formula & symmetry & theory & remark & E_form [eV per atom] & experimental value \\
\hline
Sc2Se3 (scandium(III) selenide) & R-3m & r²SCAN+rVV10 & - & -1.9 & - \\
Ga2O3 (gallia) & R3m & HSE06 & doubtful: it includes the strain energy of another functional's geometry & -1.9 & Ga2O3 (C2/m): formation enthalpy -1080 kJ/mol (298 K) \\
SrZnSi & P6_3/mmc & r2SCAN & - & -0.5 & - \\
Ba2SrSc & P4mm & PBEsol & - & 0.2 & - \\